- CrCu$_3$Te$_3$Se (R3m): HSE06 calculated bandgap energy 0.0 eV
- ordered Mg$_{0.75}$Cd$_{0.25}$S (P$\bar{4}$3m): LDA static dielectric constant κ 7
- KSi (potassium silicide) (P3m1): LDA density of electronic states g(E) within roughly 0.2 eV on either side of the Fermi level 0.353 states/eV per atom, mean Fermi speed 3.543 10⁵ m/s
- SrMgZn (P4/nmm): PBEsol density of electronic states g(E) within roughly 0.2 eV on either side of the Fermi level 0.676 states/eV per atom
- CuPb$_2$P$_3$ (Imm2): PET-OMAD-S (machine-learned potential) (remark: without LO-TO splitting) top zone-centre optical mode 330 1/cm
- zincblende Si$_{0.5}$Ge$_{0.5}$ (F$\bar{4}$3m), +0.75% axial strain in the [110] direction: mBEEF calculated E$_g$^dir 2.281 eV
- YSc6GaN8 (Cmmm): PET-MAD-S 1.6 (machine-learned potential) volume per atom 12 Å3/atom
- SnSi3 (Cm): HISS calculated bandgap energy 1.1 eV